With DFT-PBEsol, we obtain for rhombohedral Sr-Ir-Zn compound SrIr2Zn [No. 166] an E_f of -0.17 eV/atom.